Nd2Fe17N3 (R-3m) by r2SCAN (remark: 4f moments left out) => net magnetic moment μ 2.04 μ_B/atom
Be2Sn2As3P (C2) by the RPA on the bulk modulus (on r2SCAN's orbitals) => RPA bulk modulus 73.6 GPa
quartz (silica) (P3_221) by diffusion Monte Carlo on cohesion (with LDA's fixed nodes) => DMC cohesive energy 6.50 eV per atom; vs lab value: cohesive energy 1857 kJ/mol (α-quartz, 298 K, atomisation enthalpy at 25 °C)
(11-20) Mn2Co3Si surface (P6_3/mmc) by r2SCAN => γ_surf 2.13 J/m2
HfMnGe (P-62m) by r2SCAN => highest magnetic moment on any atom 3.35 μB, Js 0.66 T, abs(P(EF)) 2 %, E(lowest non-FM order) − E(FM) 84 meV per magnetic atom
Mg2V2O7 (magnesium pyrovanadate) (C2/c) by r2SCAN => incompressibility 59 GPa
Ag2GeO3 (silver metagermanate) (P2_12_12_1) by r2SCAN+rVV10 => net magnetic moment μ 0.00 μ_B/atom
Ag2HgSiTe4 (I-42m) by r2SCAN => modulus of elasticity in shear 14 GPa, Young's modulus 39 GPa